DFT results

1. Fe$_8$N (I4/mmm), (101) face: r2SCAN electron work function 5.0 eV
2. CaHf$_3$N$_4$ (Pm$\bar{3}$m): r2SCAN density ρ 10.93 g/cm^3, cohesive energy 6.82 eV/atom, density of states at the Fermi level 0.182 per eV per atom